Simulation summary

rhombohedral ordered SrS0.5Te0.5 in R3m, #160; AM05; cell volume per atom: 31.7 Å³/atom
triclinic PdPtSn2S8 in P-1, #2; PET-OMAD-S+D3(BJ) (machine-learned potential); B0: 60 GPa